Computed values

* surface reaction *HCl → *Cl + *H on the Mo(110) surface already carrying 8.0 chlorine atoms per nm², surface cell area 1.12 nm²: RPBE//rev-vdW-DF2 (remark: not checked against measurements; the layer rearranges into a higher form than its reference, and a lower one may exist) reaction energy E_rxn, non-interacting separate adsorbates -0.70 eV
* HN(CH3)2(ads) → CH3NHCH2(ads) + H(ads) on the Ru(10-11) surface: r2SCAN+rVV10//rev-vdW-DF2 (remark: not checked against measurements) reaction energy E_rxn, non-interacting separate adsorbates -0.60 eV